First-principles data

r2SCAN+U run on CoTcO3 [R-3] finished: mass density = 6.30 g/cm³, energy relative to competing phases = 20 meV atom⁻¹
r2SCAN+U run on triclinic Fe4Mo2O9 [P-1, triclinic] finished: mass density = 5.73 g/cm³, energy relative to competing phases = 29 meV atom⁻¹
r²SCAN run on Ti7Si3 [P63mc] finished: mass density = 4.33 g/cm³, energy relative to competing phases = 81 meV atom⁻¹, cohesive energy = 5.24 eV atom⁻¹, Fermi-level density of states = 0.75 per eV per atom
r²SCAN run on Ga4As3P [I-42m] finished: mass density = 5.03 g/cm³, energy relative to competing phases = 3 meV atom⁻¹, cohesive energy = 3.39 eV atom⁻¹